Simulation summary

We ran HSE06 on r2SCAN geometries on a Ga atom (bonded to 4 O; 3.01 Å from the defect) at interstitial H (charge +1; as a hydroxyl; nearest metals Zn at 2.5 Å, Zn at 2.5 Å, In at 2.7 Å, Ga at 3.0 Å and Ga at 3.0 Å) in a-InGaZnO4 (cooling rate 270 K/ps) (remark: such values missed their lab check; a learned potential made the glass) and found that its ⁷¹Ga NMR quadrupolar coupling parameter C_Q is -7.1 MHz.